| formula | space group | case | theory | remark | result |
|---|---|---|---|---|---|
| CdSbO₂F | P2₁/m | - | DFT-LDA | - | mean electron effective mass 0.80 electron masses |
| VCrO₂ | R3̄m | spins 120° spiral | WC | - | net magnetic moment 0.00 μB per atom |
| Ni2Cu2Al3 | I4mm | - | GGA-PBEsol | - | density of states within about 0.2 eV of the Fermi level 0.341 states/eV per atom |
| Ta₇Cr | Pmmm | - | MACE-MPA-0 (machine-learned potential) | - | shear modulus (Hill average) 58.89 GPa; Young's modulus (Hill average) 161.9 GPa; Poisson's ratio (Hill average) 0.375; longitudinal speed of sound in a polycrystal 4.317 km/s; transverse speed of sound in a polycrystal 1.933 km/s; elastic Debye temperature 250.7 K |
| SrAg₂GeS₄ | Pmn2₁ | +1.5% biaxial strain in the (100) plane | r²SCAN | - | volume 24.4 Å³ per atom |
| CoGa₂ | P4/mmm | - | optB88-vdW | - | volume 15.3 Å³ per atom |
| La3SeO3 | R-3 | - | SevenNet-l3i5 (machine-learned potential) | - | lowest optical phonon at the zone centre (negative if imaginary) 84.78 cm⁻¹ |
| C₇H₄F₂Se | P2₁/m | - | DD-RSH-CAM | - | calculated band gap 2.93 eV |
| WCoNi₂Si₅ | Imm2 | - | r²SCAN | - | density 6.925 g/cm³; mean distance to the nearest neighbour 2.316 Å; lattice constant a 3.796 Å; lattice constant b 3.797 Å; lattice constant c 16.66 Å; mean distance from the W site to its 10 nearest neighbours 2.594 Å |
| ordered PtS₀.₆Se₁.₂Te₀.₂ | P3m1 | +1.5% biaxial strain in the (0001) plane | v2-sregTM | - | density of states within about 0.4 eV of the Fermi level 0.267 states/eV per atom |
| NbV₅ | P3̄m1 | -1% uniaxial strain along [0001] | GGA-PBEsol | - | volume 13.7 Å³ per atom |
| double perovskite Sr2AlTaO6 | Fm-3m | - | DFT-LDA | doubtful: it includes the strain energy of another functional's geometry | energy relative to the P4/mmm (form 1) structure -48.68 meV/atom |
| Sr2PtLi | R3m | on the lattice of Sr2PtZn | rMS-RPBEl | - | density of states within about 0.2 eV of the Fermi level 0.634 states/eV per atom |
| ordered NaTaSe₁.₅S₀.₅ | P3m1 | +2% biaxial strain in the (0001) plane | GLLB-SC | - | hole mass (harmonic mean over directions) 0.785 m_e |
| MgZnSiAl₂ | I4mm | on the lattice of MgZnGaAl2 | HSE | - | density of states within about 0.2 eV of the Fermi level 0.345 states/eV per atom |
| PbLa₂Nb₂O₉ | I4/mmm | - | r²SCAN | - | formation energy -3.07 eV per atom |